First-principles data

* Pd at the bcc Mo Σ9 (114)[1-10] symmetric tilt GB, substituting for Mo 1.9 Å from the boundary plane, one solute atom per 0.84 nm²: r2SCAN (remark: this method missed its lab check) segregation energy from a substitutional site in bulk Mo (negative if bound) -0.72 eV